DFT results

film of cubic CoAl(110) on hexagonal AcBr3(10-11)
functional: r2SCAN+rVV10
remark: this method failed a lab check: work of separation
W_sep: 0.53 J m-2